First-principles data

We ran isotropic Eliashberg theory in r²SCAN on intermetallic TiCu₅ (P6̄2m, #189) (spin-orbit: if heavy) and found that its superconducting Tc within the isotropic approximation to Eliashberg theory is 0.3 K.
When TiNb2C2 (C2/c) is calculated with r²SCAN, quasi-harmonic to first order, the direction-averaged linear expansion coefficient αL(300 K) computed with the r2SCAN functional is 4.67 ppm/K, the mean αL (r²SCAN, 300–1000 K) is 5.7 ppm/K, the r2SCAN-calculated mean Grüneisen constant at room temperature is 1.17 and the (∂P/∂T)_V at room temperature (r2SCAN) is 2.89 MPa/K.
We ran r²SCAN with independent particles and HSE06's gap on KScGe₂O₆ (C2/c, #15) and found that its Abbe no. is 47.5, its polarization anisotropy of the absorption onset is 0.19 eV, its independent-particle electronic dielectric constant is 3.10, its maximum theoretical power conversion efficiency (PCE) of a solar absorber layer 500 nm thick is 0.0 % and its α(589 nm) is 0.00 per μm.
When calcium cadmium sulfide (Ca₃CdS₄) (P4̄3m, #215) is calculated with HSE, the calculated band-gap energy is 3.63 eV.
We ran r²SCAN+rVV10 on BiSb₃S₆ (P2₁/m, #11) and found that its shear modulus of elasticity is 18 GPa and its elastic modulus is 45 GPa.
When scandium rhodium zinc boride (Sc₂Rh₅ZnB₂) (P4/mbm, #127) is calculated with anisotropic Eliashberg theory in r²SCAN, the superconducting transition temperature from anisotropic Eliashberg theory in r2SCAN, including any correction for spin-orbit coupling is 0.0 K.
When the (0001) surface plane of intermetallic Hf₅Sn₃ (P6₃/mcm, #193) is calculated with r²SCAN+rVV10, the surface formation energy is 1.86 J/m^2.
We ran r²SCAN on SrZn7O8 (P3m1) (gap: HSE06, wavelength: 532, thickness: 500) and found that its calculated EP at the smallest direct gap is 4.80 eV.
We ran HSE on ordered MgSe₀.₂S₀.₈ (I4/m, #87) and found that its calculated direct band gap is 3.84 eV.
When calcium ruthenium oxide (Ca₃Ru₂O₉) (P1̄, #2) is calculated with HSE06, on the structure from r²SCAN, the high-frequency dielectric constant (HSE06) is 4.45.
When the (201) surface plane of intermetallic Pr₂Ni (C2/m, #12) (spin polarization neglected) is calculated with r²SCAN, the workfunction is 2.51 eV.
We ran r²SCAN+rVV10 on Ba₂MgSi₂O₇ (C2/c, #15) and found that its average volume per atom is 14.7 Å³/atom.
When cesium erbium oxide (CsErO₂) (P6₃/mmc, #194) is calculated with HSE (remark: 4f levels left out), the calculated band-gap energy is 4.16 eV.
We ran PBEsol, harmonic on Sc3Ga5O12 (Ia-3d) and found that its lowest Γ-point optical phonon frequency (PBEsol, negative if imaginary) is 82 1/cm, its highest Γ-point phonon frequency without LO-TO splitting (PBEsol) is 769 1/cm, its minimum phonon wavenumber over wave vectors that double the unit cell (DFT-PBEsol, negative when imaginary) is 41 1/cm, its largest imaginary phonon frequency from PBEsol (shown as negative, 0 if none) is 0 1/cm, its ω_max (PBEsol phonons) is 769 1/cm and its average phonon wavenumber in GGA-PBEsol is 364 1/cm.
When ZnAl3 (Pm-3m) is calculated with G0W0 from r²SCAN, the G0W0 electron lifetime at 2 eV is 11.3 fs, the hot-electron inelastic mean free path at 2 eV calculated with G0W0 is 19.0 nm, the hot-electron inelastic mean free path at 5 eV calculated with G0W0 is 4.2 nm, the G0W0 hole lifetime at 2 eV is 9.3 fs and the hole λ_inel (2 eV, G₀W₀) is 12.6 nm.
We ran HSE on orthorhombic Y2TiO5 (Pnma) (temperature: 300, grain: 1) and found that its c-axis lattice thermal conductivity at room temperature from the Boltzmann transport equation with HSE06 is 6.26 W/m·K.
When titanium gallium nitride (Ti₃GaN) (Cmcm, #63) is calculated with phonons alone in r²SCAN, at 300 K, the electron MFP at room temperature (r²SCAN, incl. SOC correction if any) is 4.6 nm and the phonon contribution to the electrical resistivity at room temperature is 30.14 uOhm cm.
We ran r²SCAN+rVV10 on Ti3GeO8 (C222) and found that its shear modulus of elasticity is 69 GPa and its elastic modulus is 185 GPa.
When La₅SbTe₃I (I4mm, #107) is calculated with r²SCAN+rVV10, the magnetic moment per atom is 0.00 μB/atom.
We ran DD-r²SCANH with spin-orbit coupling on Zn2GeTe4 (I-4) and found that its difference between the lowest direct and fundamental band gaps (E_dir − Eg) in DD-r2SCANH is 0.20 eV.
When ZnCN₂ (I4̄2d, #122) (temperature: 600, bands: hse06, doping: 19) is calculated with Boltzmann transport with scattering in proportion to the density of states (r²SCAN's bands fitted to HSE06's, with spin-orbit coupling), the Seebeck coefficient at 600 K and an electron concentration of 10¹⁹ cm⁻³ (scattering rate proportional to the DOS) is -307 μV K⁻¹ and the S (p = 10¹⁹ cm⁻³, T = 600 K, 1/τ ∝ DOS) is 560 μV K⁻¹.
We ran HSE on Ba₃(BO₃)P (P6₃/mmc, #194) and found that its calculated band-gap energy is 2.22 eV.
When lutetium indium oxide (LuInO₃) (R3̄, #148) is calculated with r²SCAN, the ΔHf is -2.81 eV atom⁻¹.
We ran r²SCAN on ordered Ta₀.₂₅Nb₀.₇₅ (Fm3̄m, #225) and found that its ΔHf is 0.00 eV atom⁻¹.
We ran r²SCAN+rVV10 on BiPdSe (P213) and found that its ΔHf is -0.41 eV atom⁻¹.
When vanadium iron phosphide (VFeP) (Pnma, #62) is calculated with r²SCAN, the magnetic moment per atom is 0.00 μB/atom.
When the (103) surface plane of intermetallic TiMo₃ (Immm, #71) is calculated with r²SCAN, the workfunction is 3.81 eV.
When rock-salt MnO (Fm-3m) is calculated with Boltzmann equation in r²SCAN+U (remark: without scattering by spins), the κ_lat anisotropy ratio (max/min) at room temperature from BTE calculations using r2SCAN with a Hubbard U correction is 1.00, the smallest principal value of the lattice thermal conductivity tensor at room temperature from the Boltzmann transport equation with r²SCAN+U is 14.41 W/m·K, the Tr(κph)/3 at room temperature from the phonon Boltzmann equation at the r2SCAN+U level is 14.41 W/m·K and the average lattice thermal conductivity at room temperature for a grain size of 20 nm (r2SCAN+U) is 5.76 W/m·K. Experimentally, it has a thermal conductivity of 0.1 W/(cm K), or 10 W/(m K) (single crystal, 310 K, Verneuil-grown, unannealed).
We ran r²SCAN on CdZrN2 (P3m1) and found that its calculated density is 6.92 g/cc, its formation energy ΔEcp relative to the most competing phases is 133 meV/atom and its energy of cohesion is 5.01 eV atom⁻¹.
When scandium sulfide (Sc₄S₃) (Cmmm, #65) is calculated with r²SCAN, the r2SCAN square-wire resistivity ρ (w = 8 nm, T = 300 K, any SOC correction included) is 57.1 uOhm cm, the electron Drude lifetime τD at room temperature from r2SCAN, with spin–orbit correction if any is 12.2 fs, the r2SCAN Ziman electron-phonon resistivity at 77 K, SOC-corrected where applicable is 5.72 uOhm cm, the Drude plasma frequency from r2SCAN, SOC-corrected where applicable is 2.92 eV, the phonon-limited (1/ρ)(dρ/dT) at room temperature is 0.382 % per K and the resistivity anisotropy ρ_max/ρ_min (r2SCAN, with any spin-orbit correction) is 1.86.
When Mn3O4 (I41/amd) is calculated with r²SCAN+U, the ΔHf is -2.06 eV atom⁻¹. Measurements on it find a formation enthalpy of -1387.2 kJ/mol (α, 298 K).
When Mg₂GeO₄ (C2/m, #12) is calculated with r²SCAN, the ΔHf is -2.39 eV atom⁻¹.